{"formula": "shorted MFM stack of RuAl(110)/o-Hf0.5Zr0.5O2(001) (Pca21)/RuAl(110)", "case": "8 cation planes thick, ordered alloy, CsCl-type RuAl strained to fit the film, abrupt single-domain model, polarization counted from cubic fluorite, with 1/2 O removed for each outermost cation at its top interface, polarized toward the top interface, at the interface that the polarization points toward", "xc": "r²SCAN+rVV10", "remark": "not checked against measurements; the film reconstructed here", "areal density of contacts from the film's Hf to the electrode's Al [per nm²]": 6.3, "shortest length of contacts from the film's Hf to the electrode's Al [Å]": 2.86, "mean length of contacts from the film's Hf to the electrode's Al [Å]": 3.09, "areal density of contacts from the film's Zr to the electrode's Al [per nm²]": 6.3, "shortest length of contacts from the film's Zr to the electrode's Al [Å]": 2.91, "mean length of contacts from the film's Zr to the electrode's Al [Å]": 3.03}